Simulation summary

r2SCAN gives a Rb dopant on a Ba site (RbBa) (6-fold site) in Ba3MoO6 (P21/c) (1 in 12) a net spin moment of the cell of 1 μB and a largest spin moment on one atom of 0.351 μB.
PBEsol predicts that a Nb dopant on a Si site (NbSi) in strontium metasilicate (SrSiO3) (Pm-3m) (1 in 8) has a net spin moment of the cell of 1 μB and a largest spin moment on one atom of 0.502 μB.
HSE06+D3(BJ) predicts that a neutral Cl-on-Ga antisite (ClGa) in gallium(I) chloride (GaCl) (C2/m) (32-atom cell) (remark: doubtful) has a net spin moment of the cell of 0.500 μB and a largest spin moment on one atom of 0.066 μB.
r2SCAN predicts that a neutral Bi vacancy (VBi) in SrBi2O6 (P63/mcm) (36-atom cell) has a net spin moment of the cell of 5 μB and a largest spin moment on one atom of 0.793 μB.
r2SCAN predicts that an As dopant on a Se site (AsSe) (3-fold site) in RbTlCdSe2 (C2/m) (1 in 12) has a net spin moment of the cell of 1 μB and a largest spin moment on one atom of 0.362 μB.
PBEsol gives a Pb dopant on an In site (PbIn) (next to 1 P and 3 S) in In5P3S3 (Pm) (1 in 15) (remark: doubtful: the moment doesn't fit the electron count, so bands are partly filled on this k-mesh) a net spin moment of the cell of 0.828 μB and a largest spin moment on one atom of 0.140 μB.
PBEsol predicts that a neutral Si vacancy (site 3 of 12) in SnGe3Si12 (Cm) (48-atom cell) (remark: doubtful: the moment doesn't fit the electron count, so bands are partly filled on this k-mesh) has a net spin moment of the cell of 0.666 μB and a largest spin moment on one atom of 0.065 μB.
r2SCAN predicts that a Sb dopant on a Te site (SbTe) (site 5 of 5) in ordered ZnSe0.375Te0.625 (P3m1) (1 in 15) (remark: doubtful) has a net spin moment of the cell of 0.427 μB and a largest spin moment on one atom of 0.080 μB.
r2SCAN gives Cs substituting for Rb in Rb2MnBr4 (I4/mmm) (1 in 8) a net spin moment of the cell of 0.000 μB and a largest spin moment on one atom of 4.553 μB.
r2SCAN gives a Se dopant on an I site (SeI) in NaH4O2I (P-1) (1 in 6) a net spin moment of the cell of 1 μB and a largest spin moment on one atom of 0.520 μB.
r2SCAN+rVV10 gives a Cu dopant on a Mo site (CuMo) in wolframite-type nickel(II) molybdate (1 in 4) (remark: not the ground state; doubtful: the moment doesn't fit the electron count, so bands are partly filled on this k-mesh) a net spin moment of the cell of 5.783 μB and a largest spin moment on one atom of 1.318 μB.
PBEsol gives a Bi dopant on a Te site (BiTe) in Rb2KTeH (P4/mmm) (1 in 8) a net spin moment of the cell of 1 μB and a largest spin moment on one atom of 0.639 μB.